Calculated properties

Calculations on an unsupported 8-cation-layer Hf0.5Zr0.5O2 (011) slab cleaved from the monoclinic P21/c phase (Hf and Zr in alternate planes, with 2 × (O replaced by 2 F) on each face per 38 Å² cell) with r²SCAN+rVV10 (remark: not checked against measurements) yield an in-plane surface stress τ in the direction of the 5.11 Å cell vector (positive in tension) of -1.13 N/m, an in-plane surface stress normal to the 5.11 Å lattice vector (positive = tensile) of 0.32 N/m and a shear surface stress abs(f_12) (axis 1 along the 5.11 Å lattice vector) of 0.75 N/m.